First-principles data

Q: What does GGA-PBEsol give for rock-salt PSn (remark: not checked against measurements)?
A: The Sharvin conductance per unit area through the (001) plane is 0.754 ×10¹⁵ S/m², the Sharvin conductance per unit area through the (110) plane is 0.858 ×10¹⁵ S/m², the Sharvin conductance per unit area through the (111) plane is 0.902 ×10¹⁵ S/m² and the orientation-averaged ballistic conductance per unit area is 0.842 ×10¹⁵ S/m².

Q: What does r2SCAN-D4//ωB97X-D3(BJ) give for the EI fragmentation TiF4(C2H4) + e⁻ → [C2H4]⁺ + TiF4 + 2e⁻ (gas phase) (remark: not checked against measurements)?
A: The 0 K thermochemical threshold energy is 10.34 eV.

Task: estimate the r²SCAN result for the point defect Nb_Si in beta-N4Si3 (N↑ − N↓ equivalent to 0 μB at q = -3 and 1 μB at q = -4, higher-lying local minimum at q = -3) (remark: one charge is never the lowest (negative U); an unsure charge correction; such values missed their lab check).
Answer: 0 K emission peak width (FWHM) for capture of a VBM hole by the -4 charge state 0.52 eV

Task: estimate the HSE06 ΔSCF on r2SCAN+rVV10 geometries result for a C atom (in C12H15HfO; bonded to H, 2 C and Hf; one of 8 alike) of the adsorbed product of the step O-Hf(MeCp)2(OMe)* + H2O + H2O → O-Hf(MeCp)2(OH)* + MeOH + H2O (earlier: Hf(MeCp)2Me(OMe) binds at O-H and loses Me as CH4) on (101) surface of α-cristobalite SiO2 with a single-silanol density of 4.9 nm⁻² (coverage = 0.61/nm2) (remark: its lab check passed, but had no case like this; the product may have lower forms).
Answer: C 1s core-electron binding energy (CEBE) from the adsorbate-free substrate's vacuum level on a scale anchored to one measured line 290.32 eV